Computed values

Calculations on a C DB (3 Si back-bonds) with P on the C site, Al₂O₃/4H-SiC(0001) near-interface (distance from interface 2 1.1 Å, within 4H-SiC, (000-1) C-face in contact with Al₂O₃) with DFT (r2SCAN) (remark: one site in one model; shallow levels aren't counted) yield a stable net charge throughout the forbidden gap of the 4H polytype of SiC of 0.00 e.